DFT results

* orthorhombic CsI (space group Cmcm): HSE06 calculated min. direct gap 4.76 eV, calculated density 3.98 g/cc, energy relative to competing phases 30 meV atom⁻¹ [expt.: CsI (CsCl type, Pm-3m): density = 4.529 g/cm³ (295 K, X-ray); CsI (Pm-3m): band gap = 6.4 eV (host lattice of activated phosphor)]
* TlSrIO6 (space group P-6c2): r²SCAN net magnetization 0.0 μB/atom
* orthorhombic RaSrSnO$_4$ (space group Aem2): r²SCAN net magnetization 0.0 μB/atom
* KAuBr4 (space group P21/c): r²SCAN net magnetization 0.0 μB/atom
* monoclinic Na$_2$NiSe$_2$ (space group C2/m): r²SCAN net magnetization 0.0 μB/atom
* zinc-blende ZnS (space group F-43m): HSE06 formation energy from the elements -1.0 eV/atom [expt.: formation enthalpy = -203 kJ/mol (zinc blende, 298 K)]
* cubic Cs$_2$GeCl$_6$ (space group Fm-3m): HSE06 calculated min. direct gap 3.46 eV
* orthorhombic KScF$_4$ (space group Amm2), start: r²SCAN: GW (G₀W₀@r2SCAN) calculated energy gap 10.9 eV
* monoclinic MgVO$_4$H$_2$ (space group P2/c): r2SCAN+D3 formation energy from the elements -2.1 eV/atom
* tetragonal RaBa$_2$WO$_6$ (space group I4/m): HSE06 calculated energy gap 4.1 eV
* tetragonal ThCrP (space group P4/nmm): r²SCAN maximum on-site magnetic moment 3.16 μ_B, magnetic polarization J 0.00 T, absolute spin polarisation at the Fermi level 0.0 %, energy gain of the FM state over the most stable alternative spin configuration -299 meV per magnetic atom
* orthorhombic Rb$_2$As$_3$ (space group Fmmm): r2SCAN+rVV10 formation energy from the elements -0.5 eV/atom
* monoclinic CoF$_3$ (space group C2/c): r2SCAN+U energy of the lowest non-altermagnetic order relative to the lowest altermagnetic order 34.6 meV per magnetic atom, average AM spin splitting 0.061 eV, max. AM spin splitting 0.27 eV
* rhombohedral LaLuN$_2$ (space group R-3m): HSEsol calculated min. direct gap 0.98 eV, calculated density 9.15 g/cc, energy relative to competing phases 82 meV atom⁻¹
* monoclinic LiFe$_4$CrO$_8$ (space group C2/m): r2SCAN+U calculated density 4.75 g/cc, energy relative to competing phases 4 meV atom⁻¹
* trigonal MnPb$_4$ (space group P-3m1): r²SCAN formation energy from the elements 0.1 eV/atom
* trigonal Eu$_2$H$_2$O (space group P-3m1): r²SCAN calculated density 7.27 g/cc, energy relative to competing phases 40 meV atom⁻¹, cohesive energy per atom 3.96 eV/atom, DOS(E$_F$) 0.51 per eV per atom
* monoclinic CoMoCl$_6$ (space group C2): r2SCAN+U calculated density 2.99 g/cc, energy relative to competing phases 3 meV atom⁻¹
* K2AgRhF6 (space group Cc): PBEsol net magnetization 0.0 μB/atom
* Na2Se (space group P-62m): r2SCAN+rVV10 net magnetization 0.0 μB/atom
* monoclinic K$_2$Ag$_2$SnSe$_4$ (space group P2/c): r2SCAN+rVV10 calculated density 4.89 g/cc, energy relative to competing phases -2 meV atom⁻¹, cohesive energy per atom 3.24 eV/atom [expt.: K2Ag2SnSe4 (monoclinic): density = 4.845 g/cm³ (single crystal, from X-ray cell)]
* trigonal Mo$_2$CF$_2$ (space group P-3m1): r2SCAN+rVV10 formation energy from the elements -1.2 eV/atom
* cubic In$_3$TaS$_4$ (space group I-43m): PBE net magnetization 0.0 μB/atom
* trigonal NiZrS$_2$ (space group P3m1): r²SCAN formation energy from the elements -1.4 eV/atom